Simulation summary

Compound & System & Theory & Remark & Result \\
\hline
2-atom Ag nucleus on a substrate-free MoS2 monolayer with one S vacancy for every 16 top S sites & lowest form found, unreacted with the surface & PBEsol & the same calculation in r2SCAN+rVV10 missed its lab check; each separated part has a vacancy of its own; a much lower form may have been missed; the flat form isn't level & E_b/n relative to isolated adatoms (positive = attractive) -0.68 eV; ΔE for detaching one adatom to infinite separation on the surface -1.37 eV \\
Ag_6 on NH-terminated TiN(111), NH filling every site of the next N layer & lowest form found, unreacted with the surface & PBEsol & the same calculation in r2SCAN+rVV10 missed its lab check; a larger cell may hold a lower, longer shape; an idealized termination & E_b/n relative to isolated adatoms (positive = attractive) 1.10 eV; ΔE for detaching one adatom to infinite separation on the surface 1.55 eV; formation energy per metal atom (reference: bulk metal) 1.28 eV; average binding energy per atom of the supported cluster, free-atom reference (positive = bound) 1.81 eV; fragmentation energy into adsorbed clusters of 4 and 2 atoms 1.56 eV; fragmentation energy into adsorbed clusters of 3 and 3 atoms 1.55 eV \\
gold cluster (n = 2) on a monolayer WS2 support & lowest form found, unreacted with the surface & HSE06+D3(BJ)//r2SCAN+rVV10 & the same calculation in r2SCAN+rVV10 missed its lab check & E_b/n relative to isolated adatoms (positive = attractive) 0.96 eV; ΔE for detaching one adatom to infinite separation on the surface 1.92 eV; average binding energy per atom of the supported cluster, free-atom reference (positive = bound) 1.85 eV \\
iridium cluster (n = 3) on a monolayer MoSe2 support & lowest form found, unreacted with the surface & r2SCAN+rVV10 & this method missed its lab check; rests on an intact structure that is metastable against reacting with the surface & E_b/n relative to isolated adatoms (positive = attractive) 1.08 eV \\
6-atom W nucleus on a Ta(110) substrate & lowest form found, unreacted with the surface & PBEsol & the same calculation in r2SCAN+rVV10 missed its lab check & E_b/n relative to isolated adatoms (positive = attractive) 0.81 eV; ΔE for detaching one adatom to infinite separation on the surface 1.32 eV; formation energy per metal atom (reference: bulk metal) 1.09 eV; average binding energy per atom of the supported cluster, free-atom reference (positive = bound) 8.05 eV; fragmentation energy into adsorbed clusters of 4 and 2 atoms 1.51 eV; fragmentation energy into adsorbed clusters of 3 and 3 atoms 1.81 eV \\
3-atom Mo cluster on hydroxylated monoclinic HfO2(-111), with 2.3 terminal OH and 2.3 bridging OH per nm² & lowest form found, unreacted with the surface & r2SCAN+rVV10 & this method missed its lab check & E_b/n relative to isolated adatoms (positive = attractive) 1.61 eV; ΔE for detaching one adatom to infinite separation on the surface 2.43 eV; formation energy per metal atom (reference: bulk metal) 3.06 eV; average binding energy per atom of the supported cluster, free-atom reference (positive = bound) 2.93 eV \\
Al_3 cluster on the clean GaAs(110) surface & lowest form found, unreacted with the surface & rev-vdW-DF2 & the same calculation in r2SCAN+rVV10 missed its lab check; the flat form isn't level & E_b/n relative to isolated adatoms (positive = attractive) 0.42 eV; ΔE for detaching one adatom to infinite separation on the surface 0.72 eV; formation energy per metal atom (reference: bulk metal) 0.76 eV; average binding energy per atom of the supported cluster, free-atom reference (positive = bound) 2.59 eV \\
Al_2 cluster on the clean α-Al2O3(0001) surface & lowest form found, unreacted with the surface & PBEsol & the same calculation in r2SCAN+rVV10 missed its lab check & E_b/n relative to isolated adatoms (positive = attractive) 0.06 eV; ΔE for detaching one adatom to infinite separation on the surface 0.12 eV; formation energy per metal atom (reference: bulk metal) 1.01 eV; average binding energy per atom of the supported cluster, free-atom reference (positive = bound) 2.80 eV \\
2-atom Mn nucleus on a Ru(0001) substrate & lowest form found, unreacted with the surface & r2SCAN+rVV10 & this method missed its lab check & E_b/n relative to isolated adatoms (positive = attractive) 0.00 eV; ΔE for detaching one adatom to infinite separation on the surface 0.00 eV; average binding energy per atom of the supported cluster, free-atom reference (positive = bound) 3.65 eV \\
a 2-atom Co cluster on Mo(110) & lowest form found, unreacted with the surface & r2SCAN+rVV10 & this method missed its lab check; its magnetic state differs between methods & E_b/n relative to isolated adatoms (positive = attractive) 0.13 eV; ΔE for detaching one adatom to infinite separation on the surface 0.27 eV; average binding energy per atom of the supported cluster, free-atom reference (positive = bound) 4.37 eV \\
Rh_2 on the (101) surface of α-cristobalite SiO2 bearing 4.9 F atoms per nm² & lowest form found, unreacted with the surface & PBEsol & the same calculation in r2SCAN+rVV10 missed its lab check; an atom lies within the surface; rests on an intact structure that is metastable against reacting with the surface; the flat form isn't level & E_b/n relative to isolated adatoms (positive = attractive) 0.60 eV; ΔE for detaching one adatom to infinite separation on the surface 1.21 eV \\
Nb3 cluster on H-terminated Si(111) (one H per top Si atom) & lowest form found, including any reaction with the surface & rev-vdW-DF2 & the same calculation in r2SCAN+rVV10 missed its lab check; it reacts with the surface, and a lower structure may well be missing & E_b/n relative to isolated adatoms (positive = attractive) 1.83 eV; formation energy per metal atom (reference: bulk metal) 1.60 eV \\